Calculated properties

HfNb2Cu (P4/mmm) | WC | electronic density of states near the Fermi level (within about 0.2 eV) 0.904 states/eV per atom
tetragonal CV2 (I4/mcm), lattice parameters set to V2B values | MS-PBEl | electronic density of states near the Fermi level (within about 0.2 eV) 0.510 states/eV per atom
Rb2PtF5 (P4/mmm) | DFT-r2SCAN | electronic density of states near the Fermi level (within about 0.2 eV) 0.059 states/eV per atom
orthorhombic Al2CuIr (Cmme) | optB88-vdW | electronic density of states near the Fermi level (within about 0.2 eV) 0.085 states/eV per atom
monoclinic Pt2S4TaTe2 (C2/m) | DFT-HSE06 (remark: doubtful: the run may have ended in a false, metastable or unconverged electronic or spin state) | electronic density of states near the Fermi level (within about 0.2 eV) 0.289 states/eV per atom
monoclinic Au2MnPd6 (C2/m) | DFT-r2SCAN | electronic density of states near the Fermi level (within about 0.2 eV) 0.749 states/eV per atom | spin polarisation near the Fermi level -19.53 % | highest spin moment of any atom 4.203 μ_B
orthorhombic LaPdSi2 (Cmcm), +2.25% (001) biaxial strain, out-of-plane dimension fixed | DFT-r2SCAN | electronic density of states near the Fermi level (within about 0.2 eV) 0.394 states/eV per atom | average in-plane stress (tensile positive) 5.007 GPa
hexagonal CoLa6Sn2 (P-62m) | v2-sregTM | electronic density of states near the Fermi level (within about 0.2 eV) 1.373 states/eV per atom